First-principles data

1L MgCl2 on 1L PtS2 with parallel alignment and AbC-AbC stacking order, stacking listed bottom to top, anions in uppercase, layers strained to a common in-plane lattice constant / LDA (remark: not checked against measurements) / interlayer spacing between the facing atomic planes: 2.917 Å / electrostatic potential step (vacuum above minus below): 268.7 mV / interlayer shear mode of rigid layers: 21.0 cm-1 / interlayer breathing mode of rigid layers: 35.1 cm-1
bilayer of BiTeCl (Cl-Bi-Te from the bottom) on BiTeCl (Te-Bi-Cl from the bottom) in AbC AbC stacking, atomic planes listed from the bottom, A/B/C for anions and a/b/c for cations / rev-vdW-DF2 (remark: not checked against measurements; sensitive to the choice of valence shells) / interlayer spacing between the facing atomic planes: 2.678 Å
pair of identically oriented GaS monolayers stacked as AbbA BccB, with -4% biaxial strain applied, stacking notation starts at the bottom, capitals mark anions / optB86b-vdW (remark: not checked against measurements) / interlayer spacing between the facing atomic planes: 3.176 Å / electrostatic potential step (vacuum above minus below): -16.8 mV / interlayer shear mode of rigid layers: 14.9 cm-1 / interlayer breathing mode of rigid layers: 29.8 cm-1 / mean electrostatic potential at the upper layer's atoms minus the lower's: -16.4 mV
a bilayer of HfSSe (S-Hf-Se from the bottom) on HfS2 in AbC AcB stacking, sites lettered from the bottom, anions in capitals, strained to a common lattice / rev-vdW-DF2 (remark: not checked against measurements; sensitive to the choice of valence shells) / interlayer spacing between the facing atomic planes: 3.022 Å
a parallel bilayer of GaSe in AbbA BccB stacking, at +2% biaxial strain, sites lettered from the bottom, anions in capitals / r2SCAN+rVV10 (remark: not checked against measurements) / interlayer spacing between the facing atomic planes: 3.272 Å / electrostatic potential step (vacuum above minus below): -15.1 mV / interlayer shear mode of rigid layers: 13.5 cm-1 / interlayer breathing mode of rigid layers: 24.4 cm-1 / mean electrostatic potential at the upper layer's atoms minus the lower's: -16.3 mV / electron transfer from the lower layer to the upper: 0.67 ×10¹² cm⁻²
parallel bilayer of Bi2Se3 in AbCaB CaBcA stacking, atomic planes listed from the bottom, A/B/C for anions and a/b/c for cations / rev-vdW-DF2 (remark: not checked against measurements; sensitive to the choice of valence shells) / interlayer spacing between the facing atomic planes: 2.614 Å
an antiparallel bilayer of CdI2-type PbCl2 in AbC AcB stacking, sites lettered from the bottom, anions in capitals / optB86b-vdW (remark: not checked against measurements) / interlayer spacing between the facing atomic planes: 2.683 Å / electrostatic potential step (vacuum above minus below): -75.9 mV / interlayer shear mode of rigid layers: 18.0 cm-1 / interlayer breathing mode of rigid layers: 25.9 cm-1 / mean electrostatic potential at the upper layer's atoms minus the lower's: -76.7 mV
bilayer of ZrSSe (S-Zr-Se from the bottom) on HfSe2 in AbC AcB stacking, stacking listed bottom to top, anions in uppercase, layers strained to a common in-plane lattice constant / LDA (remark: not checked against measurements; rough, as the gap is nearly or fully closed) / interlayer spacing between the facing atomic planes: 2.921 Å / electrostatic potential step (vacuum above minus below): -16.9 mV / interlayer shear mode of rigid layers: 12.2 cm-1 / interlayer breathing mode of rigid layers: 32.1 cm-1